Calculated properties

Formula	Method	Remark	Cahill–Pohl κ_min at 300 K [W/m·K]	High-temperature minimum thermal conductivity (Cahill model) [W/m·K]	Longitudinal speed of sound [km s⁻¹]	Shear wave speed [km s⁻¹]
amorphous B–N–H (49 at.% B, 21 at.% N and 30 at.% H, 2.651 g/cc)	r2SCAN+rVV10	a learned potential made the glass; the glass is under strong stress	2.0	5.5	13.8	8.13